We ran r²SCAN on NaYPt2Sb2 (space group P63/mmc) and found that its magnetic moment is 0.00 Bohr magnetons per atom. We ran r²SCAN on cubic NpS2 (space group Fm-3m, #225) and found that its magnetic moment is 1.00 Bohr magnetons per atom. When orthorhombic ScSeBr (space group Pmmn, #59) is calculated with r²SCAN+D4, the magnetic moment is 0.00 Bohr magnetons per atom. When tetragonal Ba4SbAsO (space group I4mm, #107) is calculated with r²SCAN+rVV10, the magnetic moment is 0.00 Bohr magnetons per atom.